According to HSE12s, a Ga dopant on a Pb site (GaPb) in Na₂PbI₄ (Cmmm) (1 in 4) has a calculated max. energy gap near E_F of 1.639 eV, a calculated energy gap between occupied and unoccupied states of 0.610 eV, a net spin magnetisation per cell of 1 Bohr magnetons and a largest local magnetic moment (spin contribution) of 0.366 Bohr magnetons.
At the HISS level, RbAgF2 (R-3m) shows a calculated max. energy gap near E_F of 4.940 eV and a calculated energy gap between occupied and unoccupied states of 4.940 eV.
According to HSE06, In substituting for Pt in K3PtH5 (P4/mbm) (1 in 4) has a calculated max. energy gap near E_F of 3.465 eV, a calculated energy gap between occupied and unoccupied states of 0.241 eV, a net spin magnetisation per cell of 1 Bohr magnetons and a largest local magnetic moment (spin contribution) of 0.024 Bohr magnetons.
According to sX-LDA, an As dopant on a S site (AsS) (site 5 of 5) in MgZn₅S₅Te (P3m1) (1 in 15) has a calculated max. energy gap near E_F of 1.440 eV, a calculated energy gap between occupied and unoccupied states of 0.000 eV and a largest local magnetic moment (spin contribution) of 0.166 Bohr magnetons.
According to SCAN0, Ag substituting for Cd (site 3 of 5) in Cd5ZnS5Te (P3m1) (1 in 20) has a calculated max. energy gap near E_F of 1.385 eV and a calculated energy gap between occupied and unoccupied states of 0.000 eV.
At the r2SCAN+D3(BJ)-ATM level, a Mg dopant on a Zn site (MgZn) (site 3 of 5) in Cd₃Zn₅S₅Se₃ (Pm) (1 in 10) shows a calculated max. energy gap near E_F of 1.668 eV and a calculated energy gap between occupied and unoccupied states of 1.668 eV.
At the HSE06 level, Ti₅Pt₅Ge₃Si₂ (R3m) shows a calculated max. energy gap near E_F of 1.661 eV and a calculated energy gap between occupied and unoccupied states of 1.661 eV.
At the HSE06+SOC level, AcSCl (F-43m) shows a calculated max. energy gap near E_F of 4.683 eV and a calculated energy gap between occupied and unoccupied states of 4.683 eV.
According to r2SCAN, an In dopant on a Si site (InSi) (site 5 of 5) in SnSi₅N₈ (Pm) (1 in 10) has a calculated max. energy gap near E_F of 2.756 eV and a calculated energy gap between occupied and unoccupied states of 0.000 eV.
According to HSE06, a Sb dopant on a Te site (SbTe) (site 2 of 3) in Zn₃SeTe₂ (Pmm2) (1 in 8) has a calculated max. energy gap near E_F of 1.214 eV and a calculated energy gap between occupied and unoccupied states of 0.000 eV.
At the TPSSh level, a neutral S antisite on the Sn site (SSn) in Pb₃SnS₄ (P1̄) (32-atom cell) shows a calculated max. energy gap near E_F of 1.118 eV and a calculated energy gap between occupied and unoccupied states of 1.118 eV.
According to HSE06, the neutral O self-interstitial (Oᵢ) in beta-UCdO₄ (24-atom cell) has a calculated max. energy gap near E_F of 3.483 eV and a calculated energy gap between occupied and unoccupied states of 3.483 eV.
According to HSE06, a Te dopant on a Se site (TeSe) (site 3 of 4) in SnGeSe₄ (P1) (1 in 24) has a calculated max. energy gap near E_F of 2.148 eV and a calculated energy gap between occupied and unoccupied states of 2.148 eV.
According to PBE0, a Si dopant on a Ge site (SiGe) in Cu₂CdGeSe₂Te₂ (C2) (1 in 4) has a calculated max. energy gap near E_F of 1.518 eV and a calculated energy gap between occupied and unoccupied states of 1.518 eV.
At the r2SCAN level, a Cl dopant on a S site (ClS) (4-fold site) in CaBiS₂Br (C2/m) (1 in 12) shows a calculated max. energy gap near E_F of 2.168 eV and a calculated energy gap between occupied and unoccupied states of 0.000 eV.
At the HSE06+D3(BJ) level, a neutral H vacancy (VH) in BaP₂O₄H₄ (Ccce) (44-atom cell) shows a calculated max. energy gap near E_F of 2.865 eV, a calculated energy gap between occupied and unoccupied states of 2.865 eV, a net spin magnetisation per cell of 1 Bohr magnetons and a largest local magnetic moment (spin contribution) of 0.111 Bohr magnetons.
At the TM level, a S dopant on a Br site (SBr) in RbAgH₂Br₄ (I222) (1 in 16) shows a calculated max. energy gap near E_F of 2.364 eV and a calculated energy gap between occupied and unoccupied states of 0.297 eV.
According to DD-RSH-CAM, a Se dopant on an At site (SeAt) in CaHOAt (C2/m) (1 in 8) has a calculated max. energy gap near E_F of 2.562 eV and a calculated energy gap between occupied and unoccupied states of 0.000 eV.
According to HSE06, a neutral Sr antisite on the Cd site (SrCd) in Sr₂CdO₃ (Imm2) (30-atom cell) has a calculated max. energy gap near E_F of 3.284 eV and a calculated energy gap between occupied and unoccupied states of 3.284 eV.
According to PBEsol, a Sb dopant on a Ge site (SbGe) in SrZrGe₂O₇ (C2) (1 in 6) has a calculated max. energy gap near E_F of 1.652 eV and a calculated energy gap between occupied and unoccupied states of 0.350 eV.
At the r2SCAN+D3(BJ) level, an As dopant on a Se site (AsSe) (site 6 of 6) in W₂Se₃Te (P1) (1 in 12) shows a calculated max. energy gap near E_F of 0.829 eV and a calculated energy gap between occupied and unoccupied states of 0.000 eV.
In the lab, undoped WO3 (P21/c) shows a band gap of 2.7 eV (indirect). At the HSE06 level, Sc substituting for W (site 1 of 2) in monoclinic WO3 (P21/c) (1 in 8) shows a calculated max. energy gap near E_F of 1.109 eV, a calculated energy gap between occupied and unoccupied states of 0.607 eV and a largest local magnetic moment (spin contribution) of 0.644 Bohr magnetons.
According to r2SCAN+rVV10, a Pb dopant on a Ga site (PbGa) (4-fold site) in KGa₃ (F222) (1 in 18) has a calculated max. energy gap near E_F of 0.273 eV and a calculated energy gap between occupied and unoccupied states of 0.000 eV.
At the HSE06 level, a Ca dopant on a Na site (CaNa) (6-fold site) in Fr₂Na₃I₅ (C2/m) (1 in 9) shows a calculated max. energy gap near E_F of 4.106 eV and a calculated energy gap between occupied and unoccupied states of 0.000 eV.
At the PBEsol level, a neutral S vacancy (VS) (6-fold site) in Ca₆HfS₈ (Fm3̄m) (30-atom cell) shows a calculated max. energy gap near E_F of 1.764 eV and a calculated energy gap between occupied and unoccupied states of 0.104 eV.
At the HSE06 level, a neutral Cl vacancy (VCl) (2-fold site) in a sheet of silver tetrachloroaurate (AgAuCl₄) (36-atom cell) shows a calculated max. energy gap near E_F of 1.865 eV, a calculated energy gap between occupied and unoccupied states of 1.865 eV, a net spin magnetisation per cell of 1 Bohr magnetons and a largest local magnetic moment (spin contribution) of 0.392 Bohr magnetons.
According to LC-ωPBE, Ba₂GaSnAs (P1̄) (remark: doubtful) has a calculated max. energy gap near E_F of 4.463 eV and a calculated energy gap between occupied and unoccupied states of 4.463 eV.
According to HSE06+D3(BJ), a neutral Sb-on-Te antisite (next to 3 Bi) in Bi2Sb2SeTe5 (C2/m) (40-atom cell) has a calculated max. energy gap near E_F of 0.212 eV and a calculated energy gap between occupied and unoccupied states of 0.000 eV.
According to PBEsol+U, SrCaSn₂O₆ (Pmn2₁) has a calculated max. energy gap near E_F of 2.178 eV and a calculated energy gap between occupied and unoccupied states of 2.178 eV.
At the PBEsol+D3(BJ) level, Zn₂Cl₃Br (Pmm2) shows a calculated max. energy gap near E_F of 2.902 eV and a calculated energy gap between occupied and unoccupied states of 2.902 eV.
According to rVV10, In₃AlSe₆ (Cm) has a calculated max. energy gap near E_F of 0.336 eV and a calculated energy gap between occupied and unoccupied states of 0.336 eV.
According to HSE12, Y3AlO6 (R-3) has a calculated max. energy gap near E_F of 6.833 eV and a calculated energy gap between occupied and unoccupied states of 6.833 eV.